Simulation summary

Task: estimate the r2SCAN meta-GGA result for a (11-20)-oriented surface of trigonal ordered GaAs0.5Sb0.5 (space group P3m1) (8.4 Å film).
Answer: VBM depth below vacuum 5.16 eV

Q: What does PBE+D3(BJ) give for the (100) surface of CaAg (space group Cmcm) (8.2 Å film) (remark: doubtful)?
A: The DOS within ~0.2 eV of EF is 0.631 states/eV per atom.

Q: What does PET-OMAD-S (machine-learned potential) give for a (001)-oriented surface of orthorhombic TaSi2 (space group Fddd) (8.7 Å film)?
A: The surface energy γ is 2.22 J/m2.

Task: estimate the DFT (PBEsol) result for monoclinic In2Ga3AlAs6 (space group Cm).
Answer: length of lattice vector a 15.24 angstrom, b 4.091 angstrom and length of lattice vector c 9.785 angstrom

Task: estimate the DFT (PBE) result for fcc Tc.
Answer: DOS within ~0.2 eV of EF 1.122 states/eV per atom and Fermi velocity averaged over the Fermi surface 6.708 10⁵ m/s

Q: What does DFT (PBEsol) give for orthorhombic RuNiGeSi (space group Pmn2_1)?
A: The bulk modulus is 195 GPa.

Q: What does r2SCAN meta-GGA give for a (001)-oriented surface of orthorhombic Ti2Pd3 (space group Cmcm) (6.9 Å film)?
A: The DOS within ~0.2 eV of EF is 0.931 states/eV per atom.

Task: estimate the DFT (PBE) result for Ge2ZrTiO8 (space group C222).
Answer: formation enthalpy -2.29 eV per atom

Q: What does r2SCAN meta-GGA give for a (110)-oriented surface of chalcopyrite CuGaSe2 (7.9 Å film)?
A: The surface energy γ is 0.43 J/m2.

Q: What does PET-OMAD-S (machine-learned potential) give for orthorhombic SbVTe4 (space group Pmn2_1)?
A: The formation enthalpy is -0.05 eV per atom.

Task: estimate the DFT (PBEsol) result for a (10-10)-oriented surface of hexagonal NaBaBi (space group P-62m) (14.8 Å film).
Answer: mean distance to the closest neighbouring atom 3.333 angstrom, slab thickness between the outermost nuclei 13.45 angstrom and shortest interatomic distance d_min 3.200 angstrom

Q: What does DFT (PBEsol) give for a neutral Nb vacancy in A15 Nb3Ge (space group Pm-3n) (32-atom cell)?
A: The mean outward NN displacement Δr around the defect is 0.003 angstrom and the largest displacement of a host atom is 0.196 angstrom.

Task: estimate the PET-OMat-S (machine-learned potential) result for a (10-10)-oriented surface of beta-Pt2Si (22.5 Å film) (remark: doubtful: the cells may differ in a second way, such as a distortion that only some of them made, so their differences needn't come from the stated change).
Answer: surface energy γ 1.36 J/m2

Task: estimate the DFT (PBEsol) result for a neutral S monovacancy (site 2 of 4) in monoclinic Hg2Zn3S4Se (space group Cm) (30-atom cell).
Answer: mean outward NN displacement Δr around the defect -0.357 angstrom and largest displacement of a host atom 0.599 angstrom

Task: estimate the DFT (PBE) result for cubic perovskite KMgF3 (space group Pm-3m).
Answer: length of lattice vector a 4.051 angstrom
As measured, it has a = 3.973 Å (perovskite, cubic or pseudocubic perovskite cell).

Task: estimate the DFT-LDA result for YSc2In2N5 (space group Imm2) (remark: doubtful).
Answer: directional harmonic mean hole mass ⟨1/mh*⟩⁻¹ 0.470 m_e